Simulation summary

Crystal; Method; Remark; Harmonic ΔG_ads at 200 °C, 10 Pa [eV]; Harmonic ΔG_ads at 300 °C, 10 Pa [eV]; Harmonic ΔG_ads at 400 °C, 10 Pa [eV]
CH3 adsorbed on the Mo (110) facet; rev-vdW-DF2; this method missed its lab check on binding energies; -1.45; -1.20; -0.96